Simulation summary

## Ag2ZnZr2F14 [C2/m], (100) surface, ending in AgF3 over Zr
DFT-r2SCAN results
site-projected magnetic moment of the outermost Ag atoms: 0.42 μ_B

## MgTi2(PO4)3 (10-14) surface [R-3c, #167], outermost layer O, subsurface TiO
DFT-r2SCAN results
surface energy: 0.63 J/m²

## BaLa2PtO5 [P4/mbm], Zr on La's site
DFT-HSE06 results
remark: further charges may be stable
transition level ε(-1/+1) measured from the VBM: 2.74 eV
transition level ε(-1/+1) measured down from the CBM: 0.93 eV
transition level ε(-3/-1) measured from the VBM: 2.90 eV
transition level ε(-3/-1) measured down from the CBM: 0.77 eV

## Ba4Nb0.75Ta1.25O9 [P6_3/m, #176], statistically disordered mixed crystal
DFT-r2SCAN results
ΔE_mix: -0.2 meV per atom
regular-solution coefficient of the mixing energy: -0.007 eV per shared site
mass density: 6.18 g/cm³
deviation from Vegard's law, (V − V_Vegard)/V_Vegard: 0.0 %

## SrWxMo1−xO4 (x = 0.65) [I4_1/a, #88], statistically disordered mixed crystal
DFT-r2SCAN results
ΔE_mix: 0.1 meV per atom
regular-solution coefficient of the mixing energy: 0.002 eV per shared site
mass density: 5.76 g/cm³
deviation from Vegard's law, (V − V_Vegard)/V_Vegard: 0.0 %

## KTaS5 [P2_1/c, #14]
r²SCAN with HSE06 band edges results
n-type doping limit (E_CBM − EF): 0.85 eV

## WC-type MoN [P-6m2], dilute O solute on N's site
DFT-r2SCAN results
dissolution energy at saturation: 1.63 eV
volume change: 3.0 Å³ per solute atom

## 6H-SiC, V_C, Wyckoff position 2b at (1/3, 2/3, 0.04)
r²SCAN with HSE06 band edges results
transition level ε(-2/-1) measured from the VBM: 2.85 eV
transition level ε(-2/-1) measured down from the CBM: 0.06 eV

## KNdW2O8 (11-1) surface [C2/m, #12], outermost layer O, subsurface O, O and WO2
DFT-r2SCAN results
outward shift δz of outer O atoms with respect to mid-slab: 0.38 angstrom

## RbH2PO3 [P2_1/c, #14], V_Rb, site multiplicity 4, Wyckoff letter e, coordinates 0.4 0.24 0.49
r²SCAN with HSE06 band edges results
remark: further charges may be stable
number of singly occupied orbitals in the 0 charge state: 1
number of singly occupied orbitals in the -1 charge state: 0.00

## YAl2 (111) surface [Fd-3m, #227], outermost layer Y, subsurface Al
DFT-r2SCAN results
WF: 3.23 eV

## CaMg3(CO3)4 [R32], Cl on O's site, site 9e at 0.86 0 0.5
r²SCAN with HSE06 band edges results
full width at half maximum of the emission band at 300 K for hole capture at charge 0: 1.10 eV